First-principles data

Within BEEF-vdW on rev-vdW-DF2 geometries, an ordered monolayer of the phosphonic acid C12H27O3P (R-PO(OH)2 → RPO3* + H2, R = dodecyl) on bare Ta(110) (5.21 molecules per nm², 2 per cell) (remark: not checked against measurements) is found to have a grafting energy per molecule from the vapour onto the ungrafted surface (favourable when negative) of -3.76 eV and a bare-substrate work function of 5.01 eV.